DFT results

compound, case, method, remark, ⁷¹Ga quadrupolar coupling constant C_Q [MHz]
amorphous InGaZnO4 cooled from the melt at 3 K/ps, "Ga atom (bonded to 4 O; 3.69 Å from the defect) at an O vacancy (charge 0; the missing O was bonded to 1 In, 1 Ga and 2 Zn; nearest metals Ga at 1.7 Å, Zn at 1.7 Å, In at 2.6 Å, Zn at 2.8 Å and Ga at 3.7 Å)", LAK on r²SCAN geometries, such values missed their lab check; a learned potential made the glass, 5.3